Computed values

CrH(NH2)2 (space group C2/c), transition: Néel by r²SCAN+rVV10 fit to orders, mean field -> mean-field Néel temperature by the fit to orders 655 K